MoZrN [#129] | r2SCAN | lowest optical phonon frequency at Γ (imaginary shown as negative) 137.8 1/cm